Computed values

GaN, calcium replacing gallium paired with silicon replacing gallium, charge +1, spin 1/2, about C1 symmetry, nucleus: Ga with 4 N at 1.92 to 1.96 Å, 1.96 Å from the atom with the most spin | r2SCAN on HSE06 geometries (remark: the isotropic part lacks core polarization; in a test radical the isotropic part was over 25% off the all-electron value) | ⁶⁹Ga isotropic hyperfine coupling -91.7 MHz | dipolar hyperfine coupling T(⁶⁹Ga) (A∥ = A_iso + 2T) 2.25 MHz
β-Ga2O3 (space group C2/m), Ca on Ga's site next to Li on Ga's site, charge -2, spin 1/2, on the Ga site with 4 O at a mean 1.84 Å and the Ga site with 6 O at a mean 2.00 Å, about C1 symmetry, nucleus: Ga with 6 O at 1.93 to 2.03 Å, 1.93 Å from the atom with the most spin | DD-PBE0 on HSE06 geometries (remark: the isotropic part lacks core polarization) | ⁶⁹Ga isotropic hyperfine coupling -84.6 MHz | dipolar hyperfine coupling T(⁶⁹Ga) (A∥ = A_iso + 2T) -0.84 MHz